Computed values

| formula | space group | case | method | remark | result |
|---|---|---|---|---|---|
| ordered CdS0.75Te0.25 | No. 6 | point defect In(Cd) (site 2 of 4), sublattice concentration 1/16 | HSE06 | - | theoretical widest gap near the Fermi level 0.918 eV; theoretical gap between filled and empty levels 0.000 eV |
| NpSeO5 | No. 11 | atomically thin sheet, number of layers: 1 | HSE06+D3(BJ) | doubtful: the result may owe much to the strain of another method's geometry | theoretical band gap 3.4 eV |